DFT results

r²SCAN+rVV10 gives Zn(acac)2 precursor on bare Cu(111) (coverage 0.67 per nm², intact) a shortest Zn-Cu bond length between adsorbate and surface of 2.54 angstrom, a shortest C-Cu bond length between adsorbate and surface of 2.27 angstrom, a largest adsorption-induced change in Zn-O bond length of 0.169 angstrom, a maximum change in C–C bond length upon adsorption of 0.034 angstrom and a largest adsorption-induced change in C-O bond length of -0.017 angstrom.